Calculated properties

ordered GeAs0.5P0.5 [Amm2], 3/3 superlattice by PET-OMat-S (machine-learned potential) => volume 19.7 Å³/atom
Sn2FeTaLa [Cmmm], 2/2 superlattice by DFT-r2SCAN => density of states within about 0.4 eV of the Fermi level 0.559 states/eV per atom, spin polarisation near the Fermi level -3.68 %, largest spin moment on one atom 2.975 μB